DFT results

r2SCAN+rVV10 run on Tl2PbO2 (Cmcm) finished: magnetization M = 0.00 μB/atom